{"compound": "CdZn", "space_group": "No. 187", "method": "r2SCAN meta-GGA", "density of states within about 0.2 eV of the Fermi level [states/eV per atom]": 0.248, "mean Fermi velocity [10⁵ m/s]": 12.81}
{"compound": "C54 TiSi2", "space_group": "No. 70", "method": "rSCAN", "density of states within about 0.2 eV of the Fermi level [states/eV per atom]": 0.336}
{"compound": "EuZnAlP2", "space_group": "No. 11", "system": "uniaxial strain ∥ [010]: +2.25%, transverse dimensions constant", "method": "DFT (PBE)", "remark": "doubtful", "density of states within about 0.2 eV of the Fermi level [states/eV per atom]": 0.306, "spin polarisation near the Fermi level [%]": 19.18, "energy relative to the unstrained cell [meV/atom]": 2.881}
{"compound": "LiZr2S4", "space_group": "No. 12", "system": "-1.2% biaxial strain parallel to (100)", "method": "DFT (PBEsol)", "density of states within about 0.2 eV of the Fermi level [states/eV per atom]": 0.297, "energy relative to the unstrained cell [meV/atom]": 2.980, "mean in-plane stress, positive in tension [GPa]": -2.087}
{"compound": "ErNb", "space_group": "No. 187", "method": "revPBE", "density of states within about 0.2 eV of the Fermi level [states/eV per atom]": 3.494, "mean Fermi velocity [10⁵ m/s]": 1.250, "spin polarisation near the Fermi level [%]": -63.51, "largest spin moment on one atom [μB]": 2.504}
{"compound": "RuNi3Ge2Si2", "space_group": "No. 6", "system": "-3% biaxial strain parallel to (001)", "method": "revTPSS", "density of states within about 0.2 eV of the Fermi level [states/eV per atom]": 0.224, "energy relative to the unstrained cell [meV/atom]": 23.08, "mean in-plane stress, positive in tension [GPa]": -9.786}
{"compound": "PdIn4", "space_group": "Ccce", "method": "DFT (PBE)", "density of states within about 0.2 eV of the Fermi level [states/eV per atom]": 0.511}
{"compound": "Hf3Pd", "space_group": "No. 194", "system": "at 5 gigapascals", "method": "DFT (PBE)", "density of states within about 0.2 eV of the Fermi level [states/eV per atom]": 1.050}
{"compound": "rutile-type CuF2", "space_group": "No. 136", "method": "DFT (PBEsol)", "density of states within about 0.2 eV of the Fermi level [states/eV per atom]": 1.069}
{"compound": "Ti3Co3GeSi2", "space_group": "No. 189", "method": "DFT (PBEsol)", "density of states within about 0.2 eV of the Fermi level [states/eV per atom]": 0.764}
{"compound": "TaNb2ZrN4", "space_group": "No. 160", "method": "LAK", "density of states within about 0.2 eV of the Fermi level [states/eV per atom]": 0.409}
{"compound": "VPtS4", "space_group": "P2/m", "system": "at 0.5 GPa", "method": "r²SCAN+D3(BJ)", "density of states within about 0.2 eV of the Fermi level [states/eV per atom]": 0.436, "spin polarisation near the Fermi level [%]": 62.95, "largest spin moment on one atom [μB]": 1.214}
{"compound": "TiW6", "space_group": "Fmmm", "system": "+2.4% biaxial strain in the (001) plane, other dimensions held", "method": "DFT (PBEsol)", "density of states within about 0.2 eV of the Fermi level [states/eV per atom]": 0.613, "energy relative to the unstrained cell [meV/atom]": 34.42, "mean in-plane stress, positive in tension [GPa]": 14.03}
{"compound": "TiMo", "space_group": "Cmmm", "method": "r2SCAN meta-GGA", "density of states within about 0.2 eV of the Fermi level [states/eV per atom]": 1.023}
{"compound": "TiNiSi2", "space_group": "No. 31", "system": "-0.8% biaxial strain parallel to (001)", "method": "DFT (PBEsol)", "density of states within about 0.2 eV of the Fermi level [states/eV per atom]": 0.364, "energy relative to the unstrained cell [meV/atom]": 1.844, "mean in-plane stress, positive in tension [GPa]": -2.759}
{"compound": "Hg5STe4", "space_group": "No. 139", "method": "DFT (PBE)", "density of states within about 0.2 eV of the Fermi level [states/eV per atom]": 0.594}
{"compound": "MgCuPCl", "space_group": "No. 25", "method": "LDA (VWN)", "density of states within about 0.2 eV of the Fermi level [states/eV per atom]": 0.263, "mean Fermi velocity [10⁵ m/s]": 4.693}
{"compound": "KYHf2Te6", "space_group": "No. 38", "method": "SCAN", "density of states within about 0.2 eV of the Fermi level [states/eV per atom]": 0.138}
{"compound": "γ′-Fe4C", "method": "RPBE", "density of states within about 0.2 eV of the Fermi level [states/eV per atom]": 1.077, "spin polarisation near the Fermi level [%]": -69.04, "largest spin moment on one atom [μB]": 3.058}
{"compound": "Au2AgSn", "space_group": "No. 12", "system": "at 0.5 gigapascals", "method": "PBE+SOC", "density of states within about 0.2 eV of the Fermi level [states/eV per atom]": 0.286, "mean Fermi velocity [10⁵ m/s]": 9.837}
{"compound": "MgIn", "space_group": "No. 187", "method": "DFT (PBE)", "density of states within about 0.2 eV of the Fermi level [states/eV per atom]": 0.442}
{"compound": "Y3AlP4", "space_group": "No. 221", "method": "MS2", "density of states within about 0.2 eV of the Fermi level [states/eV per atom]": 0.128}
{"compound": "FeB-type TiSi", "method": "DFT (PBEsol)", "density of states within about 0.2 eV of the Fermi level [states/eV per atom]": 0.297}
{"compound": "NbMo2", "space_group": "No. 69", "system": "lattice fixed to that of WMo2", "method": "DFT (PBEsol)", "density of states within about 0.2 eV of the Fermi level [states/eV per atom]": 0.521, "mean Fermi velocity [10⁵ m/s]": 8.301}